r2SCAN on HSE06 geometries predicts that a Mn-on-Sn substitution (Mn_Sn) in rutile stannic oxide (P42/mnm) (charge -1, spin 2, about C2h symmetry, nucleus: Sn with 6 O at 2.04 to 2.08 Å, 3.69 Å from the atom with the most spin, mean of 4 alike) has a Voronoi atomic spin population ρ of 0.004 electrons.